DFT results

We ran r2SCAN on HSE06 geometries on the complex formed by gallium incorporated on the aluminum sublattice and lithium incorporated on the aluminum sublattice in wurtzite aluminum nitride (charge +1, spin 3/2, about Cs symmetry, nucleus: Al with 4 N at 1.87 to 1.89 Å, 3.81 Å from the atom with the most spin, mean of 2 alike) and found that its ²⁷Al quadrupolar coupling constant is 3.17 MHz and its spin-up minus spin-down electron count in the atom's Voronoi cell is -0.003 electrons.

When the complex formed by aluminum incorporated on the zirconium sublattice and tantalum incorporated on the hafnium sublattice in HZO (space group No. 7) (polar orthorhombic phase, Hf and Zr in alternate (001) planes, charge +1, spin 1/2, about C1 symmetry, nucleus: Al with 6 O at 1.92 to 1.98 Å, part of the defect, 1.96 Å from the atom with the most spin) is calculated with r2SCAN on HSE06 geometries (remark: a lower, rearranged state exists), the ²⁷Al quadrupolar coupling constant is 3.02 MHz and the spin-up minus spin-down electron count in the atom's Voronoi cell is -0.009 electrons.

We ran PBEsol on HSE06 geometries on F on O's site next to La on Al's site in α-Al2O3 (space group R-3c) (charge 0, spin 1/2, about C1 symmetry, nucleus: Al with 5 O at 1.78 to 2.07 Å, 2.79 Å from the atom with the most spin) (remark: this charge is never the stable one; the sign means little, as η is near 1) and found that its ²⁷Al quadrupolar coupling constant is -4.48 MHz.

We ran PBEsol on HSE06 geometries on the complex formed by aluminum incorporated on the silicon sublattice and antisite silicon on the carbon sublattice in 4H-silicon carbide (4H polytype, charge 0, spin 1/2, on the quasi-cubic site of C and the quasi-cubic site of Si, about C3v symmetry, nucleus: Al with 3 C at 1.93 Å and 1 Si at 2.36 Å, part of the defect, 2.36 Å from the atom with the most spin) and found that its ²⁷Al quadrupolar coupling constant is 17.7 MHz and its spin-up minus spin-down electron count in the atom's Voronoi cell is 0.106 electrons.

We ran PBEsol on HSE06 geometries on the complex formed by aluminum incorporated on the gallium sublattice and calcium incorporated on the gallium sublattice in hexagonal gallium(III) nitride (charge 0, spin 1/2, about C1 symmetry, nucleus: Al with 4 N at 1.84 to 1.91 Å, part of the defect, 5.34 Å from the atom with the most spin) and found that its ²⁷Al quadrupolar coupling constant is -3.77 MHz and its spin-up minus spin-down electron count in the atom's Voronoi cell is 0.000 electrons.